When a Rh atom occupying a Be lattice site in zinc-blende BeSe [No. 216] (1 in every 27 substituted) is calculated with r2SCAN, the unit cell dimension a is 5.187 Å, the average distance from the impurity site to the 4 nearest atoms is 2.434 Å and the ΔV/V (per-atom volumes) is 1.432 %.